crystal	space group	system	functional	result
VRh	Cmmm	(110) surface, ending in Rh over V	r2SCAN	outward displacement of the outermost Rh atoms relative to the slab centre -0.08 Å
orthorhombic SrNi<sub>2</sub>B<sub>2</sub>	Cmcm, #63	(110) surface, terminated by SrNi<sub>2</sub> over 2 B	r2SCAN	outward displacement of the outermost Sr atoms relative to the slab centre 0.41 Å; outward displacement of the outermost Ni atoms relative to the slab centre -0.13 Å
Ti6Bi2As	P-62m	(10-10) surface, ending in Ti over Bi	r2SCAN	outward displacement of the outermost Ti atoms relative to the slab centre -0.25 Å
9R-barium manganite	-	(10-14) surface, terminated by a half layer of O over Mn	r²SCAN+U	outward displacement of the outermost O atoms relative to the slab centre 0.43 Å
orthorhombic Sr<sub>2</sub>MgBiSb	Cmc2<sub>1</sub>, #36	(010) surface, terminated by Sr over Sb	r²SCAN+rVV10	outward displacement of the outermost Sr atoms relative to the slab centre -0.32 Å
orthorhombic tetraindium triselenide	Pnnm, #58	(010) surface, terminated by InSe over In and Se	r²SCAN+rVV10	outward displacement of the outermost Se atoms relative to the slab centre -0.08 Å; outward displacement of the outermost In atoms relative to the slab centre -0.40 Å
orthorhombic Ba<sub>2</sub>Fe<sub>2</sub>N<sub>3</sub>	Cmce, #64	(100) surface, terminated by a half layer of Ba over Fe<sub>2</sub>N<sub>3</sub>	r2SCAN	outward displacement of the outermost Ba atoms relative to the slab centre -0.83 Å
fluorite-type PtGa<sub>2</sub>	Fm-3m, #225	(100) surface, terminated by a half layer of Ga over Pt	r2SCAN	outward displacement of the outermost Ga atoms relative to the slab centre -0.36 Å
orthorhombic indium monoselenide	Pnnm, #58	(110) surface, terminated by Se over Se and In	r²SCAN+rVV10	outward displacement of the outermost Se atoms relative to the slab centre -0.59 Å
orthorhombic BaAg<sub>2</sub>Te<sub>2</sub>	Pnma, #62	(210) surface, terminated by Te over Te and Ba	r²SCAN+rVV10	outward displacement of the outermost Te atoms relative to the slab centre 0.29 Å
monoclinic TeSe<sub>2</sub>	C2/m, #12	(001) surface, terminated by a half layer of Te over Se	r²SCAN+rVV10	outward displacement of the outermost Te atoms relative to the slab centre -0.28 Å
monoclinic CuBSe<sub>2</sub>	C2/m, #12	(110) surface, terminated by a half layer of Cu over B	r2SCAN	outward displacement of the outermost Cu atoms relative to the slab centre -1.92 Å
tetragonal Sr<sub>2</sub>SeS	P4/mmm, #123	(100) surface, terminated by a half layer of SrSe over SrS	r²SCAN+rVV10	outward displacement of the outermost Se atoms relative to the slab centre 0.04 Å; outward displacement of the outermost Sr atoms relative to the slab centre -0.29 Å
trigonal HfTi<sub>2</sub>Te<sub>6</sub>	P-31m, #162	(0001) surface, terminated by 3 Te over HfTi<sub>2</sub>	r²SCAN+rVV10	outward displacement of the outermost Te atoms relative to the slab centre 0.04 Å
zinc-blende MnSe	F-43m	(100) surface, ending in half a plane of Mn over Se	r2SCAN	outward displacement of the outermost Mn atoms relative to the slab centre -2.53 Å
GeV2O6	P-1	(01-1) surface, ending in half a plane of O over VO	r2SCAN	outward displacement of the outermost O atoms relative to the slab centre -0.04 Å
Mn3Pd7	C2/m	(100) surface, ending in Pd over Mn	r2SCAN	outward displacement of the outermost Pd atoms relative to the slab centre -0.10 Å
triclinic C<sub>26</sub>H<sub>28</sub>CdN<sub>4</sub>O<sub>8</sub>	P-1, #2	(10-1) surface, terminated by H (out of HO) over H (out of CH<sub>3</sub>), C, CH, C (out of CH), H (out of CH), C, CH<sub>2</sub> (out of CH<sub>3</sub>), O, H, CH, O (out of HO) and CH<sub>4</sub>N	r²SCAN+rVV10	outward displacement of the outermost H atoms relative to the slab centre -0.10 Å
Cs4B9S9	P-1	(001) surface, ending in Cs over S	r2SCAN	outward displacement of the outermost Cs atoms relative to the slab centre -0.08 Å
CaAl2Si2-type BaCd2As2	P-3m1	(10-11) surface, ending in Cd over As	r²SCAN+rVV10	outward displacement of the outermost Cd atoms relative to the slab centre -0.61 Å
Sc2Ni2Sn	P4/mbm	(100) surface, ending in Sc over Ni	r2SCAN	outward displacement of the outermost Sc atoms relative to the slab centre -0.17 Å
orthorhombic CaIrSn<sub>2</sub>	Cmcm, #63	(100) surface, terminated by CaIrSn<sub>2</sub> over CaIrSn<sub>2</sub>	r2SCAN	outward displacement of the outermost Ca atoms relative to the slab centre 0.04 Å; outward displacement of the outermost Ir atoms relative to the slab centre -0.19 Å; outward displacement of the outermost Sn atoms relative to the slab centre 0.14 Å
rhombohedral TiNbC<sub>2</sub>	R-3m, #166	(10-11) surface, terminated by a half layer of Ti over C	r2SCAN	outward displacement of the outermost Ti atoms relative to the slab centre -0.20 Å
Chevrel-phase BaMo<sub>6</sub>S<sub>8</sub>	-	(10-11) surface, terminated by a half layer of Ba over S	r2SCAN	outward displacement of the outermost Ba atoms relative to the slab centre -0.40 Å
orthorhombic NpPt	Cmcm, #63	(001) surface, terminated by NpPt over NpPt	r2SCAN	outward displacement of the outermost Np atoms relative to the slab centre -0.04 Å; outward displacement of the outermost Pt atoms relative to the slab centre -0.20 Å
triclinic Y<sub>2</sub>As<sub>4</sub>O<sub>9</sub>	P-1, #2	(010) surface, terminated by YO over AsO	r2SCAN	outward displacement of the outermost O atoms relative to the slab centre 0.22 Å; outward displacement of the outermost Y atoms relative to the slab centre -0.64 Å
In2Sn2S3	C2/c	(110) surface, ending in In over S	r²SCAN+rVV10	outward displacement of the outermost In atoms relative to the slab centre -0.58 Å
triclinic copper(II) thiocyanate	P-1, #2	(001) surface, terminated by S over C	r²SCAN+rVV10	outward displacement of the outermost S atoms relative to the slab centre 0.02 Å
Cu2ZnSnTe2Se2	C2	(100) surface, ending in half a plane of Cu over TeSe	r²SCAN+rVV10	outward displacement of the outermost Cu atoms relative to the slab centre -1.20 Å
cubic dizirconium carbide	-	(110) surface, terminated by a half layer of C over Zr	r2SCAN	outward displacement of the outermost C atoms relative to the slab centre -0.18 Å
trigonal TbAl<sub>2</sub>Si<sub>2</sub>	P-3m1, #164	(10-10) surface, terminated by a half layer of Tb over AlSi	r2SCAN	outward displacement of the outermost Tb atoms relative to the slab centre -0.28 Å
orthorhombic BaZn<sub>2</sub>Sb<sub>2</sub>	Pnma, #62	(101) surface, terminated by Zn (out of BaZn) over Ba (out of BaZn) and Sb	r²SCAN+rVV10	outward displacement of the outermost Zn atoms relative to the slab centre -1.36 Å